DFT results

Q: What does r2SCAN+rVV10 give for hexagonal barium silver gold phosphide (Ba₂AgAuP₂) (P6̄m2)?
A: The shortest Ag–P distance is 2.57 Å, the shortest Au–P distance is 2.57 Å and the shortest Ba–Au distance is 3.40 Å.

Task: estimate the DFT (r2SCAN) result for rhombohedral Y-Sc-Ni compound Y₂ScNi₉ (R3̄m).
Answer: EFG Vzz (Y) -0.18 ×10²¹ V/m², (Vxx − Vyy)/Vzz at the Y site 0.00, EFG Vzz (Sc) 3.52 ×10²¹ V/m², (Vxx − Vyy)/Vzz at the Sc site 0.00, magnitude of e²qQ/h at the Sc site 18.7 MHz and highest nuclear quadrupole resonance frequency of scandium 4.02 MHz

Task: estimate the r2SCAN+rVV10 shifted to the HSE06 gap result for triclinic SeF (P1).
Answer: refractive index n for 589 nm light polarised at 22° to the c axis 2.14, refractive index at 589 nm nearly normal to the ac plane 2.32 and refractive index n at 9° from [100] (λ = 589 nm) 2.86

Task: estimate the DFT (r2SCAN) result for tetragonal strontium magnesium palladium arsenide (Sr₂MgPd₄As₃) (P4̄m2).
Answer: average QTAIM charge of Sr 1.41 e, average QTAIM charge of Mg 1.53 e, average QTAIM charge of Pd -0.67 e and average QTAIM charge of As -0.55 e